* BaPdHgIn (R3m): DFT-r2SCAN lowest optical phonon frequency at Γ (imaginary shown as negative) 46.84 cm^-1
* Sc3Pd2Ni (P4/mmm, #123), -2% uniaxial strain along [110]: MACE-MPA-0 (machine-learned potential) lowest optical phonon frequency at Γ (imaginary shown as negative) 71.71 cm^-1
* In3AlPAs3 (R3m, #160), -3% uniaxial strain along [1-100]: DFT-PBEsol lowest optical phonon frequency at Γ (imaginary shown as negative) 34.54 cm^-1
* AgBr3 (R-3m, #166): PET-MAD-S 1.6 (machine-learned potential) lowest optical phonon frequency at Γ (imaginary shown as negative) 44.73 cm^-1